Computed values

Formula	Space group	Case	Theory	Result	expt.
triclinic La5C2I9	P-1	-	DFT-r2SCAN	density 5.45 g/cm³; energy above competing phases 45 meV/atom; cohesive energy 4.40 eV/atom	-
tetragonal Rb2SeCl4	I4/mmm	-	DFT-r2SCAN	density 2.78 g/cm³; energy above competing phases 30 meV/atom; cohesive energy 2.78 eV/atom	-
orthorhombic Y2ZnS4	Pnma	-	DFT-r2SCAN	density 3.67 g/cm³; energy above competing phases 17 meV/atom; cohesive energy 5.05 eV/atom	-
MgCd4Se5	P3m1	-	DFT-r2SCAN	density 5.09 g/cm³; energy above competing phases 2 meV/atom; cohesive energy 2.77 eV/atom	-
Mn5Si3-type Y5Si3	-	-	DFT-r2SCAN	density 4.43 g/cm³; energy above competing phases -56 meV/atom; cohesive energy 5.12 eV/atom; states at Fermi level 0.51 per eV per atom	density 4.56 g/cm³ (X-ray)
orthorhombic RbNaPdSb2	Cmcm	-	r2SCAN+rVV10	density 5.05 g/cm³; energy above competing phases 48 meV/atom; cohesive energy 2.90 eV/atom; states at Fermi level 0.21 per eV per atom	-
cubic La3Ga5O12	Ia-3d	-	DFT-r2SCAN	density 6.26 g/cm³; energy above competing phases -1 meV/atom; cohesive energy 5.75 eV/atom	-
monoclinic In3Se2S2	C2/m	-	r2SCAN+rVV10	density 5.72 g/cm³; energy above competing phases 32 meV/atom; cohesive energy 3.47 eV/atom; states at Fermi level 0.17 per eV per atom	-
monoclinic Tl3BSe3	P2_1/m	NSP calculation	r2SCAN+rVV10	density 7.49 g/cm³; cohesive energy 3.43 eV/atom	-
K2Lu(CO3)(PO4)	P21/m	-	DFT-r2SCAN	density 3.44 g/cm³; energy above competing phases 42 meV/atom; cohesive energy 5.60 eV/atom	-
B2 PdCu	Pm-3m	-	DFT-PBEsol	density 10.86 g/cm³; energy above competing phases -11 meV/atom; states at Fermi level 0.74 per eV per atom	-
orthorhombic Mg3V2O8	Cmce	-	r2SCAN+U	density 3.51 g/cm³; energy above competing phases -28 meV/atom	density 3.473 g/cm³ (orthorhombic, calculated from unit cell, X-ray)
rhombohedral Cs2Pt2Cd	R-3m	-	r2SCAN+rVV10	density 6.11 g/cm³; energy above competing phases 22 meV/atom; cohesive energy 3.21 eV/atom; states at Fermi level 0.55 per eV per atom	-
rhombohedral Pb4Hf3TeO13	R3m	-	DFT-r2SCAN	density 9.22 g/cm³; energy above competing phases -11 meV/atom; cohesive energy 5.68 eV/atom	-
skutterudite RhAs3	-	-	DFT-r2SCAN	density 7.08 g/cm³; energy above competing phases -69 meV/atom; cohesive energy 3.99 eV/atom; states at Fermi level 0.01 per eV per atom	density 7.21 g/cm³ (skutterudite, 298 K, X-ray density)
hexagonal BiZr4Te3	P-6m2	-	r2SCAN+rVV10	density 8.11 g/cm³; energy above competing phases 37 meV/atom; cohesive energy 5.14 eV/atom; states at Fermi level 0.52 per eV per atom	-
Hf2NbC3	Pnma	-	DFT-r2SCAN	density 11.18 g/cm³; energy above competing phases 5 meV/atom; cohesive energy 7.95 eV/atom; states at Fermi level 0.24 per eV per atom	-
Ta24W7Co	Fmmm	-	DFT-r2SCAN	density 17.07 g/cm³; energy above competing phases 19 meV/atom; cohesive energy 7.91 eV/atom; states at Fermi level 0.87 per eV per atom	-
ζ-Ti4N3	-	-	OFR2	density 5.25 g/cm³; states at Fermi level 0.55 per eV per atom	-
orthorhombic FeHf15N8	Imm2	-	DFT-r2SCAN	density 13.02 g/cm³; energy above competing phases 133 meV/atom; cohesive energy 7.00 eV/atom; states at Fermi level 0.38 per eV per atom	-
monoclinic Mg3SeS2	Cc	-	DFT-r2SCAN	density 2.52 g/cm³; energy above competing phases 25 meV/atom; cohesive energy 3.84 eV/atom	-
La2Cu(SeO3)4	P21/c	-	DFT-r2SCAN	density 4.71 g/cm³; energy above competing phases -21 meV/atom; cohesive energy 4.68 eV/atom	-
monoclinic Hg12Cd11AuO24	C2/m	-	DFT-r2SCAN	density 9.31 g/cm³; energy above competing phases 32 meV/atom; cohesive energy 2.63 eV/atom; states at Fermi level 0.04 per eV per atom	-
LiPdAl2	Fm-3m	-	DFT-PBEsol	density 5.03 g/cm³; energy above competing phases -29 meV/atom; states at Fermi level 0.23 per eV per atom	-